Q: What does PBEsol on HSE06 geometries give for a substitutional Ta impurity at the Zr site next to a substitutional Ca impurity at the Zr site in monoclinic O2Zr (charge -2, spin 1/2, about C1 symmetry, nucleus: Zr with 7 O at 2.06 to 2.27 Å, 3.43 Å from the atom with the most spin) (remark: hardly checked against measurements for such a metal; the isotropic part is numerically unsure by about 3 MHz; the isotropic part lacks core polarization)?
A: The isotropic ⁹¹Zr HFCC is -12.0 MHz.